HSE06+D3(BJ)//r2SCAN+rVV10 run on Ag_2 cluster on monolayer WS2, no reaction with the surface (remark: the same calculation in r2SCAN+rVV10 missed its lab check) finished: energy of the heaped or upright form less the flat-lying form = 0.08 eV
DFT-PBEsol run on supported Cu_5 cluster on bare θ-TaN(0001), Ta-terminated, no reaction with the surface (remark: the same calculation in r2SCAN+rVV10 missed its lab check; a larger cell may hold a lower, longer shape) finished: energy of the heaped or upright form less the flat-lying form = 1.41 eV
RPBE run on Au_4 on clean TiC(100), no reaction with the surface (remark: the same calculation in r2SCAN+rVV10 missed its lab check) finished: energy of the heaped or upright form less the flat-lying form = -0.84 eV
r2SCAN+rVV10 run on 4-atom Ru cluster on the bare α-Al2O3(0001) surface, no reaction with the surface (remark: this method missed its lab check; the flat form isn't level) finished: energy of the heaped or upright form less the flat-lying form = 0.62 eV
r2SCAN+rVV10 run on Cu_6/F-TiN(111) (full F layer on the next N sites), no reaction with the surface (remark: this method missed its lab check; an idealized termination) finished: energy of the heaped or upright form less the flat-lying form = -0.13 eV
r2SCAN+rVV10 run on Pd_4/Gr, no reaction with the surface (remark: this method missed its lab check) finished: energy of the heaped or upright form less the flat-lying form = -0.83 eV
RPBE run on a 5-atom W cluster on bare tetragonal W2N(001), of the β-Mo2N type, unreacted with the surface (remark: the same calculation in r2SCAN+rVV10 missed its lab check; rests on an intact structure that is metastable against reacting with the surface; the surface is metastable, as it has a lower form) finished: energy of the heaped or upright form less the flat-lying form = -0.23 eV
HSE06+D3(BJ)//r2SCAN+rVV10 run on Ru_6 cluster on monolayer MoS2, no reaction with the surface (remark: the same calculation in r2SCAN+rVV10 missed its lab check; the program warned about an electronic state; its magnetic state differs between methods; the flat form isn't level) finished: energy of the heaped or upright form less the flat-lying form = -1.77 eV
r2SCAN+rVV10 run on a 3-atom Mo cluster on monolayer MoSe2, unreacted with the surface (remark: this method missed its lab check; rests on an intact structure that is metastable against reacting with the surface; the flat form isn't level) finished: energy of the heaped or upright form less the flat-lying form = 0.09 eV
RPBE run on 6-atom Ag cluster on the Cu(100) surface, no reaction with the surface (remark: the same calculation in r2SCAN+rVV10 missed its lab check; a larger cell may hold a lower, longer shape) finished: energy of the heaped or upright form less the flat-lying form = 0.47 eV
rev-vdW-DF2 run on Rh_3/β-Si3N4(10-10) with surface NH2 and NH densities of 4.5 and 4.5 nm⁻², respectively, no reaction with the surface (remark: the same calculation in r2SCAN+rVV10 missed its lab check; may include a change of the surface itself; the flat form isn't level) finished: energy of the heaped or upright form less the flat-lying form = 0.03 eV
r2SCAN+rVV10 run on 5-atom Cu cluster on the Ru(0001) surface, no reaction with the surface (remark: this method missed its lab check) finished: energy of the heaped or upright form less the flat-lying form = 1.05 eV